Simulation summary

Compound  Symmetry  Case  Functional  Remark  Result
amorphous phase of Ti$_{38}$B$_{25}$N$_{37}$  -  without spin, neighbours within 0.45 Å of the summed covalent radii  r2SCAN  a learned potential made the glass  mean number of N nearest neighbours per Ti atom 4.15; N_Ti-Ti (mean coordination number) 7.93
amorphous HfO$_2$ with 6.7 OH/nm²  -  reaction O-H* + HfI4 → O-HfI3* + HI at a full inhibitor layer of acetylacetone (enol) (bound by Hacac + OH* → C5H7O2* + H2O; 3.3 per nm²), less one molecule per cell,, 1.19 nm² cell  HSE06-D3(BJ)//r2SCAN+rVV10  not checked against measurements; one patch of a glass that a learned potential made  reaction energy before product desorption, relative to the separated reactants -2.19 eV
RuAl  Pm-3m  cleavage on the (111) plane, cut between atomic planes 0.86 Å apart, with Ru outermost on one side and Al on the other  r2SCAN  r2SCAN probably overstates the clean faces' magnetism  traction at a rigid opening displacement of 0.15 Å 18.5 GPa; traction at a rigid opening displacement of 0.3 Å 29.0 GPa; traction at a rigid opening displacement of 0.45 Å 34.3 GPa; traction at a rigid opening displacement of 0.6 Å 36.3 GPa; traction at a rigid opening displacement of 0.64 Å 36.4 GPa; traction at a rigid opening displacement of 0.8 Å 35.4 GPa
cyclo[CCHCHCHCH]* on Si-terminated C54-TiSi$_2$(111)  -  -  RPBE//rev-vdW-DF2  the same calculation in rev-vdW-DF2 missed its lab check; the surface itself rearranges  ΔE$_f$ [CH$_4$(g)/H$_2$(g) reference] 7.21 eV